When monoclinic In2B2AsBi3 [C2, monoclinic] is calculated with DFT-PBEsol, the volume is 25.5 Å³ per atom. When rhombohedral Ba3Ca3Bi2SbH3 [R32, rhombohedral] is calculated with r2SCAN+rVV10 (remark: doubtful: it includes the strain energy of another functional's geometry), the energy of mixing from BaCaBiH and BaCaSbH in the P-6m2 structure is 0.372 meV/atom. When K2Tl3InI6 [C2] is calculated with PET-OMAD-S (machine-learned potential), the shear modulus (Hill average) is 5.79 GPa, the Young's modulus (Hill average) is 15.39 GPa, the Poisson's ratio (Hill average) is 0.329, the longitudinal speed of sound in a polycrystal is 2.075 km/s, the transverse speed of sound in a polycrystal is 1.047 km/s and the elastic Debye temperature is 101.3 K. We ran DFT-PBEsol on tetragonal V-Rh-Ni compound VRh2Ni [P4/mmm, tetragonal] and found that its elastic Debye temperature is 516.2 K.